CoAu5 (Cmmm, no. 65)
functional: GGA-PBEsol
remark: not the ground state
calculated density: 17.98 g/cc
mean nearest-neighbour distance: 2.793 angstrom
lattice parameter a: 4.002 angstrom
unit cell dimension b: 12.07 angstrom
lattice constant c: 3.993 angstrom
average distance from the Au site to its 12 nearest neighbors: 2.838 angstrom

Na2CdBr4 (Cmmm, no. 65)
functional: rSCAN
E_f: -1.58 eV per atom

C2As2F12N2Te4 (P21/c, no. 14), pressurized to 2 GPa
functional: r2SCAN+D3(BJ)
distance from C to its farthest first-shell neighbor: 1.155 angstrom
dilatation ΔV/V: -9.102 %

Ca7Bi3O2 (I4/mmm, no. 139), biaxial ε_∥ = +2.4%, (001) plane
functional: GGA-PBEsol
N(E) within ~0.4 eV of E_F: 0.481 states/eV per atom
average of the two in-plane principal stresses (tension taken as positive): 1.437 GPa

LaPb (Pm-3m, no. 221)
functional: HSEsol+SOC
N(E) within ~0.2 eV of E_F: 1.020 states/eV per atom
mean Fermi speed: 4.307 10⁵ m/s

Hf3FeRh2 (P4/mmm, no. 123)
functional: PBEsol+SOC
remark: doubtful
magnetic moment per atom: 0.14 Bohr magnetons per atom

LuPdAl (Pnma, no. 62)
functional: HSE06
N(E) within ~0.4 eV of E_F: 0.346 states/eV per atom

Be2Hg2ZnTe5 (I-4m2)
functional: MACE-MPA-0 (machine-learned potential)
E_f: -0.28 eV per atom

PdNi7Si8 (Cm, no. 8)
functional: r²SCAN
volume: 12.3 Å³/atom

La2Au3Sn6 (I4mm, no. 107)
functional: r²SCAN
N(E) within ~0.4 eV of E_F: 0.372 states/eV per atom

ordered Sb2S0.5Se0.5Te2, 2D form, uniaxially strained by -1% along a shortest lattice vector
functional: r²SCAN
CBM effective mass: 0.14 m0

C4Cl4S3 (P-1, no. 2), pressurized to 3 GPa
functional: rVV10
CBM effective mass: 1.38 m0

Pb3CdSnTe5 (R3m, no. 160), ordered, space group R3m, 21% unlike pairs
functional: GGA-PBEsol
E_f: -0.33 eV per atom

SrPd2AsP3 (Imm2, no. 44), biaxial ε_∥ = -0.8%, (010) plane
functional: HSE06
E_strain: 1.693 meV/atom
average of the two in-plane principal stresses (tension taken as positive): -1.699 GPa

rock-salt ZrS (Fm-3m, no. 225)
functional: HSE06
E_f: -1.49 eV per atom

VSn2S4Se2 (Cm, no. 8), ferromagnetic
functional: rVV10
N(E) within ~0.4 eV of E_F: 0.422 states/eV per atom
spin polarization around the Fermi energy: 48.44 %
largest on-site spin moment: 0.910 μB